First-principles data

formula, symmetry, system, method, remark, Zr 3d XPS chemical shift relative to the defect-free host [eV]
monoclinic ZrO2, P2_1/c, "Ba_Zr, charge -2, atom: Zr with 7 O at 1.94 to 2.28 Å, 4.0 Å from the defect", HSE06 ΔSCF on r2SCAN geometries, "such values missed their lab check, which had only other elements; HSE06 may give another structure", -0.57